Simulation summary

CoH(PF3)4 adsorbed on Si-terminated CoSi2(111) precovered with 6.1 Co per nm², 1.49 nm² cell by r²SCAN+rVV10//rev-vdW-DF2 (remark: the same calculation in rev-vdW-DF2 missed its lab check on clean surfaces; may include the slab's own magnetism; an adsorbed state may be short-lived) → adsorption energy E_ads (negative = bound) -1.14 eV
monoclinic ZrO2 in P21/c, Si on Zr's site next to interstitial O, charge -2, at a 3-fold site of O, C1 symmetry, atom: the defect's O, with 3 Zr and 2 O as neighbours by DFT-r2SCAN → highest local vibrational mode (LVM) frequency with only this atom allowed to move 573 cm^-1, Einstein wavenumber along the intermediate principal axis (all other atoms fixed) 497 cm^-1, Einstein-oscillator wavenumber ν̃_E for one atom vibrating along its axis of smallest force constant in an otherwise rigid lattice 334 cm^-1
amorphous Al₂O₃ with 7.2 OH groups/nm², N atom (bonded to C and W) of intact adsorbed W(NtBu)2(NMe2)2, coverage 0.45 per nm² by HSE06 ΔSCF on r²SCAN+rVV10 geometries (remark: its lab check passed, but had no case like this; one small patch, and a learned potential made the glass; the surface is metastable, as it has a lower form; at best metastable, as a reacted form is lower) → N 1s BE (vs. E_vac of the adsorbate-free surface, one-point calibration to experiment) 402.87 eV
BN in F-43m, C on B's site next to C on N's site, charge 0, C3v symmetry, atom: the other of the defect's two C, with 1 C and 3 N as neighbours by DFT-r2SCAN → highest local vibrational mode (LVM) frequency with only this atom allowed to move 1021 cm^-1, Einstein wavenumber along the intermediate principal axis (all other atoms fixed) 898 cm^-1, Einstein-oscillator wavenumber ν̃_E for one atom vibrating along its axis of smallest force constant in an otherwise rigid lattice 891 cm^-1
germanium (111) surface, fully hydrogen-terminated with one H per top Ge atom, after adsorbing 1.6 HF per nm², 1.25 nm² cell by r²SCAN+rVV10 (remark: a rebuilt layer, which a real surface needn't reach) → mean net atomic charge (Bader) of added F with 1 H neighbors -0.79 e, mean F-H bond distance for added F coordinated to 1 H 0.947 Å
bare NiSi(010), in the setting Pnma, whose b is the shortest axis, Mg atom (bonded to 5 C, and to 2 Ni and Si of the surface) of adsorbed MgCp2 (with a ligand detached from its metal), coverage 0.89 per nm² by r²SCAN+rVV10 (remark: the thin slab distorts; the surface is metastable, as it has a lower form; partly dissociated, with a bond stretched by over 18%; at best metastable, as a reacted form is lower) → min. Mg-C bond distance 2.35 Å, largest bonded Mg–C distance 2.39 Å, shortest Mg–Ni bond length to the surface 2.65 Å, largest Mg(adsorbate)–Ni(surface) bond distance 2.85 Å, Mg–Si(surf) bond length 2.88 Å, height above the topmost non-hydrogen atom of the adsorbate-free surface 2.3 Å
ordered Ga₀.₁₂₅Al₀.₈₇₅N in Cm, Au_Ga, an ordered alloy, with the pure elements as reservoirs by r²SCAN with HSE06 band edges (remark: not checked against measurements) → defect formation energy at mid-gap 6.35 eV, preferred defect charge q with the electron chemical potential at mid-gap -1 e
amorphous In-Ga-Zn-O (In:Ga:Zn = 3:2:1), O atom (bonded to 1 In, 1 Ga and 1 Zn; 3.02 Å from the defect) at interstitial H (charge +1; as a hydroxyl; nearest metals Ga at 2.4 Å, Ga at 2.6 Å, Ga at 2.6 Å, In at 2.6 Å and In at 2.9 Å) by DFT-r2SCAN (remark: not checked against measurements; a learned potential made the glass; without the cell's charged background, about 0.2 eV higher per unit of positive charge; with the core hole its sign may differ) → initial-state O 1s binding energy relative to the average for oxygen in the defect-free film -0.03 eV, defect-induced initial-state shift in the O 1s binding energy of the same atom 0.15 eV
theta-phase CuAl₂, (112)[11̄0] symmetric tilt GB, Ag on Al site, substituting for Al 0.9 Å from the boundary plane, one solute atom per 0.83 nm² by DFT-r2SCAN (remark: not checked against measurements) → ΔE_seg from a substitutional site in bulk CuAl₂ (negative = attractive) -0.56 eV
bare Rh(111), surface Rh atom (bonded to H and 9 Rh, and to C of the adsorbate; 0.1 Å above the adsorbate-free surface's top heavy atom) beside the adsorbed product of the step NMe2* → MeN=CH2* + H* (earlier: NMe2 is adsorbed alone), coverage 1.01 per nm² by r²SCAN on r²SCAN+rVV10 geometries (remark: the product may have lower forms) → Bader effective charge of rhodium in the ground state 0.11 e, Bader charge of Rh with the core hole (hole charge included) -0.03 e
GaN, Fe_Ga–In_Ga, net spin 4 μB at charge +1 and 5 μB at charge 0 by HISS (remark: from an extrapolated curve; such values missed their lab check) → ΔE_rel at q = +1, initial geometry q = 0 0.40 eV, Huang–Rhys S of the final charge state +1 after a vertical transition at the geometry of charge state 0 7.6
zinc-blende InP in F-43m, C on P's site next to a vacancy of P, charge 0, C1 symmetry, local vibrational mode: the 2nd highest of 3 by DFT-r2SCAN → harmonic frequency 529 cm^-1, harmonic wavenumber for a supercell of 64 lattice sites with single-k-point sampling 536 cm^-1, vibrational frequency in the harmonic approximation with the defect's C labelled as ¹³C rather than ¹²C 509 cm^-1